First-principles data

compound	space group	system	functional	remark	result
RuAl	Pm3̄m	self-supporting film (orientation (110), thickness 2.95 nm), 14 atomic layers, with 7.9 N atoms/nm² adsorbed in an ordered layer on the top face	PBEsol on rescaled r2SCAN geometries	functionals differ widely on its moments	maximum magnetic moment per atomic site 0.00 Bohr magnetons
NbP	I4₁md	self-supporting film (orientation (100), thickness 1.17 nm), 7 atomic layers	PBEsol on rescaled r2SCAN geometries	functionals differ widely on its moments	maximum magnetic moment per atomic site 0.00 Bohr magnetons
CoSi₂	Fm3̄m	suspended 1.2 nm diameter [100]-oriented nanowire, 48 atoms per repeat, as Co16Si32	RPBE on rescaled r2SCAN geometries	functionals differ widely on its moments; its moments gain little, and may vanish with more k-points	maximum magnetic moment per atomic site 0.00 Bohr magnetons
Ru	P6₃/mmc	self-supporting film (orientation (101̄0), thickness 0.7 nm), 6 atomic layers, both faces Ru-terminated and cut 0.78 Å above the next layer, with 8.7 F atoms/nm² adsorbed in an ordered layer on the top face	DFT-r2SCAN	magnetic here, unlike the bulk, perhaps spuriously; functionals differ widely on its moments	maximum magnetic moment per atomic site 0.44 Bohr magnetons; minimum local magnetic moment (negative if antiparallel to the largest) -0.05 Bohr magnetons; net magnetic moment per 7-atom cell (sum of atomic moments) 0.55 Bohr magnetons